Calculated properties

SOGGA gives ordered SrCaMgSb0.5As0.5P (space group Cm) an energy of formation of -1.0 eV/atom. DFT (r2SCAN) predicts that LaCu2Ga3 (space group P6/mmm) (+1.6% biaxial strain in the (10-10) plane, other dimensions held) (remark: without LO-TO splitting) has a top optical phonon of 231 cm-1.